Calculated properties

HSE06 on r2SCAN geometries predicts that cubic SrTiO₃ (Pm-3m) doped with Si on 6.25% of the Ti sites (1.0×10²¹ cm⁻³) (periodic dopants in the neutral charge state, lattice vectors of the r2SCAN-relaxed undoped host, spin-orbit effects omitted) (remark: not checked against measurements) has a doping-induced shift of the lowest level of the split conduction band edge of 0.032 eV, an unfolded spectral weight of the lowest component of the split conduction band minimum of 89 %, a shift of the second-lowest split CBM level upon doping of 0.253 eV and an unfolding weight of the second CBM sublevel in order of increasing energy of 8 %.
TASK on r2SCAN geometries predicts that MgZnO2 (Pmc21) with Hf on 3.12% of the Zn sites (6.6×10²⁰ cm⁻³) (ordered alloy, periodic array of neutral dopants, at the undoped r2SCAN lattice, no spin-orbit coupling) (remark: not checked against measurements; the conduction band edge is ill-defined) has a doping-induced shift of the lowest level of the split conduction band edge of -0.449 eV, an unfolded spectral weight of the lowest component of the split conduction band minimum of 56 %, a shift of the second-lowest split CBM level upon doping of 0.482 eV and an unfolding weight of the second CBM sublevel in order of increasing energy of 41 %.
TASK on r2SCAN geometries gives the F-43m InP host with lead incorporated at 1.56% of the indium lattice positions (3.1×10²⁰ cm⁻³) (non-SOC calculation, ordered array of charge-neutral dopants, undoped r2SCAN+rVV10 cell parameters) (remark: not checked against measurements; the conduction band edge is ill-defined) a doping-induced shift of the lowest sublevel of the split E_c (minority spin, ↓) of -0.503 eV, a spectral weight of the lowest minority-spin CBM-derived level of 19 %, a shift due to doping of the second-lowest minority-spin level arising from the splitting of the conduction band minimum (CBM) of 0.069 eV and a minority-spin spectral weight of the second-lowest CBM sublevel of 80 %.
DFT (r2SCAN) predicts that Zr-doped MgZnO₂ (Pmc2₁), 6.25% Zr_Zn, 1.3×10²¹ cm⁻³ (neutral dopants arranged periodically in an ordered alloy, fixed undoped r2SCAN cell, without spin-orbit interaction) (remark: not checked against measurements; the conduction band edge is ill-defined) has a doping-induced shift of the lowest level of the split conduction band edge of -0.386 eV, an unfolded spectral weight of the lowest component of the split conduction band minimum of 68 %, a shift of the second-lowest split CBM level upon doping of 1.015 eV and an unfolding weight of the second CBM sublevel in order of increasing energy of 25 %.
LAK on r2SCAN+rVV10 geometries gives 2H-MoSe₂ (space group P63/mmc) doped with 2.0×10²¹ cm⁻³ iodine occupying 6.25% of the selenium sites (bulk layered material, ordered neutral dopants, lattice constants fixed at pristine r2SCAN+rVV10 values, SOC neglected) (remark: not checked against measurements; its carriers are neither clearly free nor bound; the conduction band edge is ill-defined) a shift ΔE of the lowest CBM-derived majority-spin level upon doping of -0.582 eV, a spectral weight (lowest level of the split CB edge, majority spin) of 23 %, an energy change from undoped to doped crystal for the second-lowest majority-spin sublevel of the conduction band minimum of -0.217 eV, a spectral weight of level 2 (second-lowest in energy) of the split conduction band edge, majority spin of 34 %, a ΔE on doping of the third-lowest level into which the CB edge splits, majority spin of -0.092 eV and a percentage spectral weight of the third-lowest split CBM level, majority-spin channel of 19 %.
TASK on r2SCAN geometries predicts that V-doped Si (Fd-3m, 7.7×10²⁰ cm⁻³, 1.56 at.% substitutional V) (periodic dopants in the neutral charge state, lattice vectors of the r2SCAN-relaxed undoped host, spin-orbit effects omitted) (remark: not checked against measurements; its carriers are neither clearly free nor bound) has a shift ΔE of the lowest CBM-derived majority-spin level upon doping of 0.050 eV, a spectral weight (lowest level of the split CB edge, majority spin) of 67 %, an energy change from undoped to doped crystal for the second-lowest majority-spin sublevel of the conduction band minimum of 0.220 eV, a spectral weight of level 2 (second-lowest in energy) of the split conduction band edge, majority spin of 10 %, a ΔE on doping of the third-lowest level into which the CB edge splits, majority spin of 0.402 eV and a percentage spectral weight of the third-lowest split CBM level, majority-spin channel of 14 %.